First-principles data

tetragonal NiPd₂Ta [P4/mmm, #123] by EAM (force field) (remark: doubtful: it relaxed to a cell whose proportions differ from the given one's by over 8%) => wavenumber of the lowest-lying optical phonon at the Brillouin zone centre (negative if imaginary) 100.6 cm-1